r2SCAN+rVV10 gives Cs₂PdS₂ (#71) an enthalpy of formation of -1.09 eV per atom.
r2SCAN+D4 gives CuTiSbTe2 (P-3m1) an enthalpy of formation of -0.39 eV per atom.
r²SCAN gives Nb₅Rh₃C (#193) an enthalpy of formation of -0.44 eV per atom.
r²SCAN gives Sr₂ScP₂Cl (#164) (ISPIN = 1) an enthalpy of formation of -1.78 eV per atom.
r2SCAN+rVV10 predicts that Pb₂(HF₂)(PF₆)F₂ (#2) has an enthalpy of formation of -2.63 eV per atom.
r2SCAN+rVV10 predicts that LiVI₃ (#161) has an enthalpy of formation of -1.00 eV per atom.
GGA-PBE predicts that LiPbF₃ (#161) has an enthalpy of formation of -2.57 eV per atom.
r2SCAN+rVV10 predicts that CoNiSn (#194) has an enthalpy of formation of 0.11 eV per atom.
r2SCAN+U predicts that Cs₃Cr₂Br₂Cl₇ (#8) has an enthalpy of formation of -1.77 eV per atom.
r²SCAN gives PrSF (#129) an enthalpy of formation of -3.37 eV per atom.
PBE0 predicts that SrPb₃F₈ (#139) has an enthalpy of formation of -2.84 eV per atom.
r2SCAN+rVV10 gives KNb(AsO4)2 (Pnma) an enthalpy of formation of -1.96 eV per atom.
GGA-PBE gives TiVOsSi (#216) an enthalpy of formation of -0.50 eV per atom.
r²SCAN predicts that NaCr2F6 (C2/c) has an enthalpy of formation of -2.95 eV per atom.
GGA-PBE gives Cs₄RbAu₅ (#87) an enthalpy of formation of -0.30 eV per atom.
GGA-PBE gives hafnium monochloride (#166) an enthalpy of formation of -1.28 eV per atom.
r²SCAN predicts that USeS (#189) has an enthalpy of formation of -1.71 eV per atom.
GGA-PBE gives BaB₂OF₆ (#5) an enthalpy of formation of -3.14 eV per atom.
r2SCAN+rVV10 predicts that HgTe (Pnma) has an enthalpy of formation of -0.09 eV per atom. Measurements on HgTe (F-43m) find a formation enthalpy of -33.9 kJ/mol (298 K).
r2SCAN+U+rVV10 gives CoBr₂·2H₂O (#12) an enthalpy of formation of -0.96 eV per atom.
GGA-PBE gives Sm3Pt4Al4 (Immm) an enthalpy of formation of -1.10 eV per atom.
GGA-PBE gives Fe₃Ti₂Nb₂O₁₂ (#12) an enthalpy of formation of -2.17 eV per atom.
r²SCAN gives PtRh2O4 (Pm) an enthalpy of formation of -0.73 eV per atom.
r2SCAN+U predicts that LiFeRuO4 (Cm) has an enthalpy of formation of -1.61 eV per atom.
r²SCAN gives Rb₂CuBr₆ (#15) an enthalpy of formation of -1.01 eV per atom.
GGA-PBE predicts that Mg₁₀Si₂Sb₂Te₃ (#5) has an enthalpy of formation of -0.43 eV per atom.
r²SCAN gives LiMgGaH₆ (#13) an enthalpy of formation of -0.14 eV per atom.
r2SCAN+rVV10 predicts that KAgPdF6 (P312) has an enthalpy of formation of -1.85 eV per atom.
r²SCAN predicts that Zr₆Fe₈Co₁₄Al (#225) has an enthalpy of formation of -0.20 eV per atom.
r2SCAN+rVV10 gives Sr2Ca3B3N6 (Fmmm) an enthalpy of formation of -1.31 eV per atom.
HSE predicts that NaTaO₂ (#187) has an enthalpy of formation of -2.28 eV per atom.
r²SCAN gives RaSr₂TeO₆ (#44) an enthalpy of formation of -2.48 eV per atom.